Task: estimate the r2SCAN+rVV10 result for TiSn2Se6 (C2/m, no. 12) (biaxially strained by -2% in the (001) plane).
Answer: lattice constant a 13.59 Å, b-axis lattice constant 3.666 Å, cell parameter along the c axis 9.200 Å, mass density 5.707 g/cc, average nearest-neighbor distance 2.623 Å and minimum first-shell distance around Sn 2.663 Å

Q: What does r2SCAN give for Li2TlI3 (P-4m2) (at 4 GPa)?
A: The lattice constant a is 4.132 Å, the cell parameter along the c axis is 10.38 Å, the mass density is 5.612 g/cc and the average nearest-neighbor distance is 2.769 Å.